Simulation summary

According to DFT-r2SCAN, an O atom (bonded to 3 Ga at 1.80 to 2.10 Å) in amorphous mixed oxide of indium, gallium and zinc in the atomic proportions 1:3:2 (defect-free, quenched sample 6) (remark: such values missed their lab check; a learned potential made the glass) has a ¹⁷O C_Q of 5.52 MHz and an electric-field-gradient (EFG) asymmetry η of 0.58.
According to transition-state theory with Eckart tunneling on r2SCAN-D4//ωB97X-D3(BJ), the gas-phase ligand exchange NbH3Cp2 + SiH2Cl2 → NbH2Cp2Cl + SiH3Cl (remark: not checked against measurements; part of the path wasn't followed, so the barrier may be higher) has a log₁₀ of the rate coefficient in cm³ molecule⁻¹ s⁻¹ at 100 °C in the high-pressure limit of -28.0, a log₁₀ of the rate coefficient in cm³ molecule⁻¹ s⁻¹ at 200 °C in the high-pressure limit of -25.2, a log₁₀ of the rate coefficient in cm³ molecule⁻¹ s⁻¹ at 300 °C in the high-pressure limit of -23.3 and a log₁₀ of the rate coefficient in cm³ molecule⁻¹ s⁻¹ at 400 °C in the high-pressure limit of -22.0.
At the PBEsol on r2SCAN+rVV10 geometries level, perovskite PbTiO3 ((111) film at -2% biaxial strain, space group P1, pseudocubic axes a ≤ b ≤ c) (remark: this method missed its lab check; functionals give different space groups; one mode may be slightly unstable) shows an electronic contribution to the permittivity along a of 7.66, an ε_∞ along b of 7.63 and a high-frequency dielectric constant along c of 7.39.
According to r2SCAN+rVV10, a free-standing (110) film of 4 cation layers cut from non-polar orthorhombic (Pbcn) Hf0.5Zr0.5O2 (indexed on a 5.0 × 5.7 × 5.2 Å cell, Hf and Zr in alternate planes, with 2 H2O taken up on each face per 39 Å² cell) (remark: not checked against measurements) has a mean cation q_Bader (cation layer 1 from the surface, two-face average) of 2.68 e and a mean cation q_Bader (cation layer 2 from the surface, two-face average) of 2.68 e.
At the LAK on r2SCAN geometries level, an In atom (bonded to 5 O; to 6 O without the defect; 2.78 Å from the defect) at interstitial H (charge +1; as a hydroxyl; nearest metals In at 2.5 Å, In at 2.6 Å, In at 2.8 Å, Ga at 2.9 Å and In at 3.0 Å) in amorphous In-Ga oxide (In:Ga = 2:1) (remark: such values missed their lab check, which had only other elements; a learned potential made the glass; includes a lasting rearrangement of the glass) shows a ¹¹⁵In NQCC (C_Q) of 231 MHz.
At the PBEsol on r2SCAN geometries level, Cr substituting for vanadium in N1 V2 (P-31m) shows a Cr magnetic moment of 0 Bohr magnetons.
According to G0W0@ωB97X-D3(BJ)//ωB97X-D3(BJ), gaseous SbCl3(thf) (name: trichloro(tetrahydrofuran)antimony) (remark: not checked against measurements) has a binding energy of occupied level 8 counted down from the HOMO, degenerate levels counted once of 12.7 eV, a binding energy of occupied level 9 counted down from the HOMO, degenerate levels counted once of 13.0 eV, a binding energy of occupied level 10 counted down from the HOMO, degenerate levels counted once of 13.2 eV, a binding energy of occupied level 11 counted down from the HOMO, degenerate levels counted once of 13.5 eV, a binding energy of occupied level 12 counted down from the HOMO, degenerate levels counted once of 13.7 eV and a binding energy of occupied level 13 counted down from the HOMO, degenerate levels counted once of 14.7 eV.
At the DFT-r2SCAN level, an O atom (bonded to 2 In and 2 Zn; 3.17 Å from the defect) at an O vacancy with one H 2.6 Å away (charge -1; as H on metal; the missing O was bonded to 2 In and 1 Zn; the metals nearest to the vacant site are Zn at 1.7 Å, In at 1.7 Å, In at 1.9 Å, In at 3.2 Å and Zn at 3.7 Å) in a-In-Zn-O (cation ratio In:Zn = 1:2) (remark: not checked against measurements; a learned potential made the glass; metals trap two of the electrons, and in HSE06 such forms are almost never as stable as charge +1; without the cell's charged background, about 0.2 eV higher per unit of positive charge; with the core hole its sign may differ) shows an initial-state oxygen 1s core-electron binding energy minus its mean value in the film without defects of 0.41 eV and an O 1s BE shift (initial state only, same atom, defective minus pristine) of 0.13 eV.
According to DFT-PBEsol, a 3-atom Nb cluster on Mo(110) (lowest form found, unreacted with the surface) (remark: the same calculation in r2SCAN+rVV10 missed its lab check; the program warned about an electronic state) has a cohesive energy per atom of the adsorbed cluster, including its bonding to the surface, vs. free atoms (positive = bound) of 7.30 eV.
At the HSE06 on r2SCAN geometries level, an O atom (neighbours Ga at 1.96 Å (which has 3 O), Ga at 2.04 Å (5 O), In at 2.16 Å (5 O), Zn at 2.32 Å (5 O), Zn at 2.47 Å (4 O); 2.73 Å from the defect) at an O vacancy holding one H (charge 0; as H on metal; the missing O was bonded to 3 In and 1 Zn; nearest metals Zn at 1.8 Å, In at 2.2 Å, In at 2.4 Å, In at 2.6 Å and Zn at 3.0 Å) in InGaZnO4 with an amorphous structure (remark: a learned potential made the glass; it may ionize in a larger cell; this form is never the stable one in HSE06) shows a local s spin magnetization inside the PAW sphere of 0.010 electrons and a p-projected spin density integrated over the atomic PAW sphere of 0.047 electrons.
At the DFT-r2SCAN level, a Ga atom (bonded to 4 O and 1 H; to 4 O without the defect; 2.01 Å from the defect) at an O vacancy holding one H (charge -1; as H on metal; the missing O was bonded to 3 Ga; nearest metals Ga at 1.5 Å, Ga at 1.7 Å, Ga at 2.0 Å, Ga at 3.1 Å and Ga at 3.3 Å) in amorphous Ga2O3 (remark: not checked against measurements; a learned potential made the glass; metals trap two of the electrons; without the cell's charged background, about 0.2 eV higher per unit of positive charge; with the core hole its sign may differ) shows an initial-state gallium 1s core-electron binding energy minus its mean value in the film without defects of -0.14 eV and a Ga 1s BE shift (initial state only, same atom, defective minus pristine) of -0.09 eV.
According to G0W0@ωB97X-D3(BJ)//ωB97X-D3(BJ), gaseous NbF4Cl (name: chlorotetrafluoroniobium) (remark: not checked against measurements) has a binding energy of occupied level 7 counted down from the HOMO, degenerate levels counted once of 16.0 eV, a binding energy of occupied level 8 counted down from the HOMO, degenerate levels counted once of 16.4 eV, a binding energy of occupied level 9 counted down from the HOMO, degenerate levels counted once of 17.0 eV, a binding energy of occupied level 10 counted down from the HOMO, degenerate levels counted once of 17.4 eV, a binding energy of occupied level 11 counted down from the HOMO, degenerate levels counted once of 18.1 eV and a binding energy of occupied level 12 counted down from the HOMO, degenerate levels counted once of 25.7 eV.
At the DFT-PBEsol level, the band of the Si-Cl stretch of Cl bonded to Si (mixed with the motion of the slab's own bonds; one mode per cell) at the reacting site after the step SiCl4(g) → SiCl3* + Cl* (at two bonded surface atoms (bare Si and bare Si)) on Si(110) covered with hydrogen except at the reacting site (1.3 nm² cell) (remark: not checked against measurements; the product may have lower forms; rough, from few k-points) shows an IR band intensity per simulation cell (sum over both field directions parallel to the surface) of 71 km/mol.
According to r2SCAN+rVV10, the band of the C-C stretch of CH bonded to two C and Ru (the higher in wavenumber of 2 such; 2 modes per cell) at the reacting site before the step O-H* + O-Ru(C5H5)* → (O)2Ru* + CpH (earlier: RuCp2 binds at O-H and loses Cp as CpH) on a-SiO2 with 4.1 surface OH sites per nm² (1.5 nm² cell) (remark: such values missed their lab check in r2SCAN+rVV10; one small patch, and a learned potential made the glass) has an intensity-weighted ⟨ν̃_harm⟩ of 1371 cm^-1 and a harmonic frequency with H replaced by D of 1341 cm^-1.
According to HISS + transition-state theory with r2SCAN prefactors, an O vacancy in amorphous In-Zn oxide (In:Zn = 5:1) (174-atom sample no. 3) (remark: a learned potential made the glass; not checked against measurements; corrected for the glass's own relaxation) has a log10 D (cm²/s) at 100 °C, q = +2 of -21.4 and a log10 D (cm²/s) at 200 °C, q = +2 of -17.0.
At the r2SCAN+rVV10 level, the reaction O-HfCl3* + O → O-HfOCl2* + Cl (ligand's substitution by a radical; following O-H* + HfCl4 → O-HfCl3* + HCl; the grafted Hf is bonded to two O and one OH of the surface) on hydroxylated m-HfO2(-111) surface with 2.3 nm⁻² terminal and 2.3 nm⁻² bridging OH (1.31 nm² cell) shows a ZPE(separated products) − ZPE(separated reactants) of 0.02 eV.
According to B2GP-PLYP-D3(BJ)//ωB97X-D3(BJ), the gas-phase dissociative electron attachment e⁻ + Hf(NMe2)3(SMe) → Hf(NMe2)3⁻ + SMe (remark: not checked against measurements) has a thermochemical threshold E_th(0 K) of 3.97 eV.
At the dielectric-dependent range-separated hybrid r2SCAN level, the C_Te–V_Te complex with the vacancy across the layer in free-standing monolayer 2H-MoTe2 shows a stable defect charge q (E_F = midgap) of 0.00 e, a maximum stable charge state of 1 e and a smallest stable q (signed) of -1 e.
According to DFT-HSE06, a pair made of Cd substituting for Ga and In substituting for Ga in wurtzite GaN (P6_3mc) (charge +1, spin 1, about C1 symmetry, nucleus: Ga with 4 N at 1.93 to 1.94 Å, 3.89 Å from the atom with the most spin) has a net spin within the atom's Voronoi cell of -0.007 electrons, an integrated s spin density inside the atomic PAW sphere of -0.005 electrons, a p-projected spin magnetization within the atom's PAW sphere of -0.008 electrons and an atomic d spin population ρ_d (PAW sphere) of 0.008 electrons.
According to DFT-PBEsol, diffusion of the pair of substitutional S and a vacancy on Si sites along the coincidence interface of Si-terminated NiSi2(111) with Si-terminated 3C-SiC(111) (matched at 9:13 surface cells, rotated by 13.9°, SiC strained by 2.9% and 2.9%) (remark: the same calculation in r2SCAN missed its lab check; an idealized interface) has a migration barrier along [-101] of 2.10 eV, a migration barrier along [1-21] of 2.10 eV, a minimum migration barrier over directions, relative to the bulk value of 0.70 eV and a migration barrier in the easiest direction minus the bulk's, plus the segregation energy of 0.02 eV.
According to RPBE at r2SCAN's lattice, a pair made of the O vacancy and the H interstitial in tetragonal GeO2 (charge +1, C2v symmetry) (remark: the H fills the vacancy) has an average H–Ge bond length over 2 bonds to the defect H of 1.850 Å.
At the HSE06-D3//r2SCAN+rVV10 level, Zr(NMe2)4 adsorbed on bare bixbyite In2O3(111) (coverage 0.56 per nm², intact) (remark: not checked against measurements) shows an adsorption energy, negative when adsorption is favourable of -3.49 eV.
At the rev-vdW-DF2 level, the F adatom on the Si-terminated TaSi2(10-12) surface (the most weakly bound atom of an adsorbed layer of 9.8 F atoms/nm² (10 per cell), with the others left on the surface, most stable site) (remark: the layer reconstructs the surface, and other reconstructions may be lower; metastable, as a structure with a displaced host atom lies lower) shows a frequency ν of the softest of the three localized F modes with the host held fixed of 182 cm^-1, a vibrational wavenumber of F in the frozen host (intermediate mode of three) of 300 cm^-1 and a largest of the three fluorine vibration frequencies in the rigid-lattice approximation of 420 cm^-1.
At the DFT-r2SCAN level, a pair made of Al substituting for Zr and N substituting for O in m-ZrO2 (charge +3, at a 3-fold site of O, C1 symmetry, local vibrational mode: the highest of 2, mainly a stretch of O-N) shows a fractional contribution of the defect's nitrogen atom to the kinetic energy of the mode of 0.57, a mode kinetic energy fraction on O at 1.30 Å from the defect's N of 0.37 and a mode kinetic energy fraction on O at 1.36 Å from the defect's N of 0.05.
According to DFT-r2SCAN, a Zn atom (bonded to 4 O; 3.21 Å from the defect) at an O vacancy holding one H (charge -1; as H on metal; the missing O was bonded to 1 In, 1 Ga and 1 Zn; nearest metals In at 1.7 Å, Ga at 1.8 Å, Ga at 2.7 Å, Ga at 3.1 Å and In at 3.7 Å) in amorphous In-Ga-Zn oxide (In:Ga:Zn = 3:2:1) (remark: such values missed their lab check; a learned potential made the glass; metals trap two of the electrons, and in HSE06 such forms are almost never as stable as charge +1; includes a lasting rearrangement of the glass) has a QCC C_Q for Zn-67 of 17.0 MHz and an electric-field-gradient (EFG) asymmetry η of 0.81.
At the RPBE level, Mn diffusion along the Σ9 (111)/(-1-15)[1-10] asymmetric tilt grain boundary in fcc Cu (remark: the same calculation in r2SCAN missed its lab check; metastable, as the host can rebuild around the defect) shows a migration energy of the Mn–vacancy pair on Cu sites along [1-10] of 0.60 eV.
According to r2SCAN on HSE06 geometries, a pair made of Be substituting for Si and Ge substituting for Si in 4H-SiC (4H polytype, charge -1, spin 1/2, on the hexagonal site of Si and the hexagonal site of Si, about C1 symmetry, nucleus: Ge with 4 C at 1.94 to 1.98 Å, part of the defect, 4.84 Å from the atom with the most spin) has an e²qQ/h of ⁷³Ge of 11.3 MHz and a net spin within the atom's Voronoi cell of 0.011 electrons.
According to rev-vdW-DF2, the reaction Si3H8* → SiH3SiH2* + SiH3* on Ni/Si-terminated NiSi(111) precovered with 8.6 CO per nm² (1.16 nm² cell) (remark: the barrier may be too high, as the path starts above the reactants' lowest state; the surface itself rearranges; the layer rearranges into a higher form than its reference, and a lower one may exist) has a silicon–silicon distance in the transition structure (bond being broken) of 3.20 Å, a TS imaginary mode frequency with a frozen slab (absolute value) of 92 cm^-1, a net Bader charge on the adsorbate in the activated complex of -0.05 e and a ZPE difference between transition state and initial state of -0.06 eV.
At the harmonic transition-state theory on r2SCAN+rVV10//rev-vdW-DF2 level, loss of one H atom from adsorbed CH2CH2N(CH2)CH2 to the surface, forming CH2CHN(CH2)CH2* and H*, on Al-terminated Ni2Al3(10-11) (remark: the same calculation in rev-vdW-DF2 missed its lab check on barriers) shows a log10 of the rate constant of the forward reaction in s⁻¹ at 200 °C of 3.5, a log10 of the rate constant of the forward reaction in s⁻¹ at 300 °C of 5.2, a log10 of the rate constant of the forward reaction in s⁻¹ at 400 °C of 6.4 and a log10 of the reverse reaction rate per site in s⁻¹ at unit coverages and 300 °C of 4.5.
According to detailed balance with unit sticking on RPBE//rev-vdW-DF2, AlI adsorbed on Al/Cu-terminated η2-CuAl(001) (axes b < c < a) (remark: the same calculation in rev-vdW-DF2 missed its lab check on binding energies) has a lg(k_des/s⁻¹) at T = 200 °C of 0.0, a lg(k_des/s⁻¹) at T = 300 °C of 2.8 and a lg(k_des/s⁻¹) at T = 400 °C of 4.7.
At the ωB97X-D3(BJ) level, gaseous MoO2H(iPr-amd) (name: (N,N'-diisopropylacetamidinato)hydridodioxomolybdenum) shows a Hirshfeld charge q(Mo) of 0.80 e, a q_Hirshfeld per O atom of -0.38 e, a Hirshfeld (stockholder) charge of the terminal H directly attached to the central Mo of -0.10 e and a Hirshfeld partial charge of the N,N'-diisopropylacetamidinate (amd) ligand of 0.06 e.
According to r2SCAN ΔSCF, a pair made of Cu substituting for Ga and Sn substituting for Ga in zinc-blende GaAs (F-43m) (charge -1, atom: Sn with 4 As at 2.58 to 2.61 Å, part of the defect) (remark: such values missed their lab check, which had only other elements; one k-point can split like atoms by about 0.3 eV) has a Sn 3d BE shift referenced to the tin-on-gallium defect with charge +1 of -0.60 eV, a Sn 3d BE shift due to initial-state effects, relative to the Sn-on-Ga defect at q = +1 of -0.58 eV and a final-state component of the Sn 3d CLS (vs. Sn_Ga with q = +1) of -0.02 eV.